{"compound": "Au2PSe4", "space_group": "I-42m, No. 121", "system": "same cell size and shape as Cu2PSe4", "method": "r2SCAN meta-GGA", "N(E) within ~0.2 eV of E_F [states/eV per atom]": 0.659}
{"compound": "Zr3NiO", "space_group": "Cmcm, No. 63", "system": "(001) plane strained biaxially by +2%, remaining dimensions unchanged", "method": "optB88-vdW", "N(E) within ~0.2 eV of E_F [states/eV per atom]": 0.748}